Q: What does r²SCAN give for Sc6Co5Rh in Cmmm (remark: metallic, and in good metals electrons carry most of the heat)?
A: The bulk over shear modulus is 1.61, the longitudinal sound speed is 5.75 km/s, the transverse sound speed is 3.35 km/s, the mean sound speed is 3.72 km/s, the Debye temperature is 442 K and the minimum lattice thermal conductivity is 1.1 W/(m K).